{"formula": "orthorhombic Cs2Pb2I2Cl3Br", "sg": "Amm2, No. 38", "case": "sheared by +3.6% between the [100] and [001] axes", "xc": "PET-OMat-S (machine-learned potential)", "remark": "without LO-TO splitting", "highest optical phonon frequency at Γ [cm-1]": 205}
{"formula": "hexagonal La2PdCuGe2", "sg": "P-6m2, No. 187", "case": "under an applied pressure of 3 GPa", "xc": "DFT (PBEsol)", "electronic density of states near the Fermi level (within about 0.2 eV) [states/eV per atom]": 0.706}